[r²SCAN] ScCo2Ni4 (I4/mmm): Drude plasma energy ħΩ_p = 4.23 eV, rms band velocity at the Fermi level = 2.68 ×10⁵ m/s, figure of merit ρ0λ = 9.65 ×10⁻¹⁶ Ω m², smallest principal plasma frequency = 4.12 eV, maximum plasma energy ħω_p = 4.44 eV, product of bulk resistivity and mean free path (ρ0λ) along the optimal axis = 7.34 ×10⁻¹⁶ Ω m²
[r²SCAN] Sn3Ni2Ca3 (No. 12): Drude plasma energy ħΩ_p = 3.65 eV, rms band velocity at the Fermi level = 4.60 ×10⁵ m/s, figure of merit ρ0λ = 18.7 ×10⁻¹⁶ Ω m², smallest principal plasma frequency = 2.74 eV, maximum plasma energy ħω_p = 4.15 eV, product of bulk resistivity and mean free path (ρ0λ) along the optimal axis = 15.3 ×10⁻¹⁶ Ω m²
[r²SCAN] Ba2PdAg3In4 (P-4m2): Drude plasma energy ħΩ_p = 4.49 eV, rms band velocity at the Fermi level = 5.88 ×10⁵ m/s, figure of merit ρ0λ = 15.5 ×10⁻¹⁶ Ω m², smallest principal plasma frequency = 3.58 eV, maximum plasma energy ħω_p = 4.88 eV, product of bulk resistivity and mean free path (ρ0λ) along the optimal axis = 13.0 ×10⁻¹⁶ Ω m²
[r²SCAN] BaNiIn6 (P4/mmm): Drude plasma energy ħΩ_p = 4.81 eV, rms band velocity at the Fermi level = 8.54 ×10⁵ m/s, figure of merit ρ0λ = 18.7 ×10⁻¹⁶ Ω m², smallest principal plasma frequency = 3.56 eV, maximum plasma energy ħω_p = 5.33 eV, product of bulk resistivity and mean free path (ρ0λ) along the optimal axis = 15.3 ×10⁻¹⁶ Ω m²